When the Al_Pd[0] defect (11-fold site) in tetragonal AlPd5Hf in #123 (56-atom supercell) is calculated with optB88-vdW, the DOS within ~0.4 eV of EF is 0.148 states/eV per atom. When a sheet of BiSbSeTe2 in R3m (3 layers) is calculated with PBEsol+D3(BJ), the effective mass of electrons is 0.08 m_0. When tetragonal Rh3MnZr4 in #123 is calculated with r2SCAN meta-GGA, the average volume per atom is 17.3 Å3/atom. We ran vdW-DF3-opt1 on HgO in P3221 and found that its calculated maximum gap around the Fermi energy is 1.351 eV and its calculated gap between the highest occupied and lowest unoccupied levels is 1.351 eV. In the lab, HgO (montroydite, Pnma) shows a band gap of 1.9 eV. When the Al_Ni defect (site 2 of 2) in monoclinic Ni2WTiSi2 in #11 (substituted fraction x = 1/8) is calculated with optB86b-vdW, the DOS within ~0.4 eV of EF is 0.576 states/eV per atom. We ran HSE06 hybrid DFT on Pd substituting for Co (next to 3 Co and 5 Ni) in Y2Co5Ni5 in Pmmm (1 in 10) (remark: doubtful: the cells may be in different spin or electronic states, so their differences needn't come from the stated change) and found that its DOS within ~0.4 eV of EF is 0.317 states/eV per atom, its spin polarization near the Fermi level is -18.01 %, its net spin magnetisation per cell is 21.08 Bohr magnetons and its highest spin moment of any atom is 2.156 Bohr magnetons. When the (10-10) surface of Ag7Cu2 in P-3m1 (9.8 Å film) is calculated with HSE06 hybrid DFT, the work function φ is 4.15 eV. We ran SCAN+rVV10 on the Rh_V defect in B-V2O5 in #15 (Rh doping level: 12.5%) and found that its net spin magnetisation per cell is 2 Bohr magnetons and its highest spin moment of any atom is 0.821 Bohr magnetons. We ran DFT (PBEsol) on a 2D sheet of ordered BiSbSe1.5Te1.5 and found that its IP is 5.34 eV. When the Va_O[0] defect (4-fold site) in monoclinic LiH3O2 in #12 (48-atom supercell) is calculated with HSE06+D3, the calculated maximum gap around the Fermi energy is 6.878 eV and the calculated gap between the highest occupied and lowest unoccupied levels is 6.878 eV. When a tetragonal CoFe2(110) slab in #139 (7.9 Å thick film) is calculated with HSE12s (remark: doubtful: the cells may be in different spin or electronic states, so their differences needn't come from the stated change), the DOS within ~0.2 eV of EF is 0.273 states/eV per atom, the spin polarization near the Fermi level is -16.92 % and the highest spin moment of any atom is 3.378 Bohr magnetons. We ran DFT (PBEsol) on an orthorhombic Al3B2As5(100) slab in #44 (7.4 Å thick film) and found that its surface energy γ is 0.79 J m-2.